crystal & space group & system & experiment & theory & result \\
\hline
Tl$_{3}$SbS$_{3}$ & R3m & - & - & PBE & density 6.48 g/cm³; energy above competing phases 0 meV/atom; cohesive energy 2.90 eV/atom \\
CsAlSbCl$_{7}$ & P3m1 & - & - & PBE & density 2.30 g/cm³; energy above competing phases 29 meV/atom; cohesive energy 3.14 eV/atom \\
PtGeS & Pca2$_{1}$ & - & - & PBE & density 9.50 g/cm³; energy above competing phases -172 meV/atom; cohesive energy 4.70 eV/atom \\
Ca$_{4}$Ag$_{4}$Al & I4/mmm & - & - & r2SCAN & density 4.34 g/cm³; energy above competing phases 35 meV/atom; cohesive energy 2.89 eV/atom; states at Fermi level 0.62 per eV per atom \\
PtSeS & P3m1 & - & - & r2SCAN+rVV10 & density 8.55 g/cm³; energy above competing phases 11 meV/atom; cohesive energy 4.37 eV/atom \\
Cr2B & Fddd & - & density = 6.58 g/cm³ (orthorhombic) & r2SCAN & density 6.80 g/cm³; energy above competing phases 58 meV/atom; cohesive energy 4.61 eV/atom; states at Fermi level 0.53 per eV per atom \\
Cs$_{2}$HgTe$_{2}$ & C2/m & - & - & PBE & density 4.11 g/cm³; cohesive energy 2.09 eV/atom \\
TlAgCdTe2 & Pnma & no spin & - & r2SCAN+rVV10 & density 7.18 g/cm³; cohesive energy 2.66 eV/atom \\
TlMnCl$_{4}$ & P$\bar{1}$ & - & - & r2SCAN & density 4.12 g/cm³; energy above competing phases 4 meV/atom; cohesive energy 3.06 eV/atom \\
TaCoB & P$\bar{6}$2m & treated as non-magnetic & - & PBE & density 12.67 g/cm³; cohesive energy 7.07 eV/atom; states at Fermi level 1.06 per eV per atom \\
KSbSe$_{2}$ & C2/c & - & - & PBE & density 3.78 g/cm³; energy above competing phases -28 meV/atom; cohesive energy 2.92 eV/atom \\
Y$_{3}$Ni$_{2}$ & C2/m & - & Y3Ni2 (P41212): density = 5.52 g/cm³ (X-ray density, X-ray diffraction) & r2SCAN & density 5.62 g/cm³; energy above competing phases 5 meV/atom; cohesive energy 4.63 eV/atom; states at Fermi level 0.80 per eV per atom \\
nickelous chloride & R$\bar{3}$m & - & density = 3.544 g/cm³, cohesive energy = 3.33 eV per atom & PBE & density 3.05 g/cm³; energy above competing phases -207 meV/atom; cohesive energy 3.21 eV/atom \\
HfZr$_{2}$O$_{6}$ & I4$_{1}$/amd & - & - & r2SCAN & density 5.92 g/cm³; energy above competing phases 43 meV/atom; cohesive energy 7.58 eV/atom \\
Sr2PtGe & Cmcm & - & - & PBE & density 7.10 g/cm³; energy above competing phases 74 meV/atom; cohesive energy 3.80 eV/atom; states at Fermi level 0.21 per eV per atom \\
NaNb3O6 & C2/m & - & - & r2SCAN & density 4.74 g/cm³; energy above competing phases 241 meV/atom; cohesive energy 6.21 eV/atom \\
HfRuGe & Ima2 & - & - & PBE & density 11.86 g/cm³; energy above competing phases -118 meV/atom; cohesive energy 6.37 eV/atom; states at Fermi level 0.34 per eV per atom \\
GaBS$_{3}$ & Cc & - & - & r2SCAN & density 3.33 g/cm³; energy above competing phases 85 meV/atom; cohesive energy 4.15 eV/atom \\